Computed values

Task: estimate the HSE06 result for P on Hf's site in monoclinic HfO2 [P21/c] (net spin 0 μB at charge +1 and 1 μB at charge 0, in a metastable form at charge +1) (remark: one charge is never the lowest (negative U); the host also self-traps holes; such energies were too low in their lab check).
Answer: vertical emission energy for radiative capture of a hole by the defect in charge state 0 0.49 eV